Computed values

diamond cubic Si (Fd-3m), zinc-tellurium pair (Zn_Si–Te_Si), charge +1, spin 1/2, about Cs symmetry, nucleus: Si with 4 Si at 2.35 to 2.36 Å, 3.79 Å from the atom with the most spin, mean of 2 alike
functional: HSE
remark: probably depends on the cell's size; the isotropic part lacks core polarization
²⁹Si Fermi contact term: -5.39 MHz
anisotropic HF interaction constant b for ²⁹Si (defined by A∥ = a + 2b): -3.10 MHz

4H-SiC (P63mc), phosphorus-phosphorus pair (P_Si–P_C), 4H polytype, charge +1, spin 1/2, on the hexagonal site of C and the quasi-cubic site of Si, about Cs symmetry, nucleus: Si with 4 C at 1.88 to 1.90 Å, 2.78 Å from the atom with the most spin
functional: r²SCAN on HSE06 geometries
remark: this charge is never the stable one; rough, as it's sensitive to the k-mesh; the isotropic part lacks core polarization
²⁹Si Fermi contact term: -2.08 MHz
anisotropic HF interaction constant b for ²⁹Si (defined by A∥ = a + 2b): -1.17 MHz